| Crystal | Space group | Case | Theory | Remark | Result |
|---|---|---|---|---|---|
| Cu10AlZn3Ga2 | Amm2 | - | DFT (PBEsol) | - | density of states within about 0.4 eV of the Fermi level 0.258 states/eV per atom |
| Ti₂GaC MAX phase | - | substitutional Cu impurity at the Ga site, 12.5% Cu-doped | r2SCAN+SOC | - | density of states within about 0.4 eV of the Fermi level 0.447 states/eV per atom |
| tetragonal Fe₂TlSe₂ | #139 | substitutional Zn impurity at the Fe site, site fraction 1/10 | DFT (r2SCAN) | doubtful: the cells may differ in a second way, such as a distortion that only some of them made, so their differences needn't come from the stated change | density of states within about 0.4 eV of the Fermi level 0.269 states/eV per atom; spin polarisation near the Fermi level -96.99 % |
| tetragonal VWCr₂ | #123 | substitutional Mo impurity at the W site, site fraction 1/8 | TASK | - | density of states within about 0.4 eV of the Fermi level 0.564 states/eV per atom |
| orthorhombic Sn₂CdTeS₂ | #63 | - | DFT (r2SCAN) | - | density of states within about 0.4 eV of the Fermi level 0.083 states/eV per atom |
| Nb3Mo5 | Im-3m | - | DFT (LDA) | - | density of states within about 0.4 eV of the Fermi level 0.573 states/eV per atom |
| L12 CrPd₃ | - | neutral interstitial O, 32-atom host supercell | DFT (r2SCAN) | - | density of states within about 0.4 eV of the Fermi level 1.065 states/eV per atom; net spin moment of the cell 0.002 μB; largest spin moment on one atom 3.519 μB |
| hexagonal La₃HfSb₅ | #193 | substitutional Zr impurity at the La site, site fraction 1/12 | r2SCAN+SOC | doubtful: the average over energy may be far from the value at the Fermi level itself, and can even change the other way | density of states within about 0.4 eV of the Fermi level 0.282 states/eV per atom |
| cubic Na₉Li₆Mg | #221 | widely separated impurity pair | DFT (PBEsol) | - | density of states within about 0.4 eV of the Fermi level 0.506 states/eV per atom |
| tetragonal Mg₄Ag₃In | #123 | - | hybrid DFT (HSE06) | - | density of states within about 0.4 eV of the Fermi level 0.234 states/eV per atom |
| rhombohedral Ni₃C | - | substitutional Re impurity at the Ni site, site fraction 1/24 | DFT (r2SCAN) | - | density of states within about 0.4 eV of the Fermi level 0.575 states/eV per atom |
| rhombohedral TaBi₆O₁₂ | #148 | neutral native Bi interstitial, 38-atom host supercell | DFT (PBEsol) | - | density of states within about 0.4 eV of the Fermi level 0.111 states/eV per atom |
| ScCu4In | F-43m | Zn substituting for Cu, 1 in 16 | r2SCAN+rVV10 | - | density of states within about 0.4 eV of the Fermi level 0.295 states/eV per atom |
| Ta4N5 | I4/m | - | DFT (r2SCAN) | - | density of states within about 0.4 eV of the Fermi level 0.184 states/eV per atom |
| monoclinic Hf₂Se₃ | #9 | substitutional P impurity at the Se site (site 3 of 6), site fraction 1/24 | DFT (PBEsol) | - | density of states within about 0.4 eV of the Fermi level 0.420 states/eV per atom |
| orthorhombic Ti₂NbCo₃ | #74 | neutral Ti on the Nb site, 24-atom host supercell | HSEsol | - | density of states within about 0.4 eV of the Fermi level 0.415 states/eV per atom |
| ScPdGa5 | P4/mmm | neutral Sc-on-Pd antisite, 28-atom cell | hybrid DFT (HSE06) | - | density of states within about 0.4 eV of the Fermi level 0.295 states/eV per atom |
| hexagonal Sr₃Ca₂Al₅Sn | #187 | neutral interstitial H, 33-atom host supercell | v2-sregTM | - | density of states within about 0.4 eV of the Fermi level 0.440 states/eV per atom |
| trigonal Pu₂TaRh₉ | #164 | - | hybrid DFT (HSE06) | doubtful: a missing or small moment may come from starting with too little spin, or none | density of states within about 0.4 eV of the Fermi level 1.130 states/eV per atom |
| Y5Ru2Au | Fmmm | neutral Ar interstitial, 32-atom cell | hybrid DFT (HSE06) | - | density of states within about 0.4 eV of the Fermi level 0.594 states/eV per atom |
| tetragonal Mg₄In₃Cd | #123 | - | DFT (r2SCAN) | - | density of states within about 0.4 eV of the Fermi level 0.355 states/eV per atom |
| trigonal Ti₅NbC₂N₄ | #156 | neutral Ti vacancy (site 5 of 5), 48-atom host supercell | DFT (PBEsol) | - | density of states within about 0.4 eV of the Fermi level 0.326 states/eV per atom |
| tetragonal Sr₂Pd₄PAs₃ | #115 | neutral As vacancy (4-fold site), 40-atom host supercell | DFT (r2SCAN) | - | density of states within about 0.4 eV of the Fermi level 0.496 states/eV per atom |
| tetragonal Zr₃TiPt₄Pd₈ | #139 | - | WC | doubtful: the average over energy may be far from the value at the Fermi level itself, and can even change the other way | density of states within about 0.4 eV of the Fermi level 0.530 states/eV per atom |
| tetragonal Sc₆RuCo | #139 | neutral Co vacancy, 32-atom host supercell | vdW-DF2 | - | density of states within about 0.4 eV of the Fermi level 1.294 states/eV per atom; spin polarisation near the Fermi level 0.84 %; largest spin moment on one atom 0.175 μB |
| tetragonal Pd₈Ge | #139 | neutral Pd vacancy (next to 1 Ge and 11 Pd), 27-atom host supercell | DFT (r2SCAN) | - | density of states within about 0.4 eV of the Fermi level 1.000 states/eV per atom |
| tetragonal AgGa₂Se₄ | #111 | substitutional Mn impurity at the Ag site, site fraction 1/4 | r2SCAN+rVV10 | - | density of states within about 0.4 eV of the Fermi level 0.368 states/eV per atom; spin polarisation near the Fermi level 16.07 %; net spin moment of the cell 3.864 μB; largest spin moment on one atom 4.268 μB |
| tetragonal ZrMn₂Pd₉ | #123 | - | BEEF-vdW | - | density of states within about 0.4 eV of the Fermi level 0.694 states/eV per atom; spin polarisation near the Fermi level 2.62 %; largest spin moment on one atom 3.885 μB |
| RhPd3Ge4 | Pm | - | r2SCAN+SOC | - | density of states within about 0.4 eV of the Fermi level 0.271 states/eV per atom |
| Ba2Pt6GaGe | R-3m | - | BEEF-vdW | - | density of states within about 0.4 eV of the Fermi level 0.408 states/eV per atom |
| orthorhombic Li₃Ca₃Zn₅Sn | #44 | - | rVV10 | - | density of states within about 0.4 eV of the Fermi level 0.496 states/eV per atom |
| tetragonal PdCuZn₂ | #123 | neutral Pd vacancy, 32-atom host supercell | r2SCAN+rVV10 | - | density of states within about 0.4 eV of the Fermi level 0.301 states/eV per atom |